Computed values

Formula & Symmetry & Method & Remark & Result \\
\hline
rhombohedral InS & R$\bar{3}$m & r2SCAN + SOC & - & thermopower S (undoped, c direction, 600 K) 25 μV/K \\
trigonal Cd$_{5}$SeTe$_{4}$ & P3m1 & HSE06 + SOC & - & thermopower S (undoped, c direction, 600 K) -778 μV/K; thermopower S (undoped, c direction, 900 K) -475 μV/K \\
triclinic P$_{2}$S$_{7}$ & P$\bar{1}$ & r2SCAN + SOC & - & intrinsic Seebeck coefficient at 900 K -274 μV/K \\
Ba6Ge2NF & P21/c & r2SCAN + SOC & The undoped crystal's own electrons and holes change the coefficient by 10 μV/K or more up to 10¹⁸ per cm³ at 600 K and up to 10¹⁹ at 900 K, and the second set's often at heavier doping and lower temperature too. Those values hang on the gap, and on giving electrons and holes the same relaxation time. r2SCAN usually makes a gap too narrow & intrinsic Seebeck coefficient at 900 K -18 μV/K \\